Simulation summary

With r2SCAN+rVV10, we obtain for ZrCl4 adsorbed on low-cristobalite SiO2(101) with a surface OCH3 density of 4.9 nm⁻² (coverage 0.61 per nm², intact) (remark: distant slab atoms move, so it may depend on the cell's size) a shortest bond from adsorbate Zr to surface O of 2.32 Å and a largest change in zirconium-chlorine bond length on adsorption of 0.095 Å.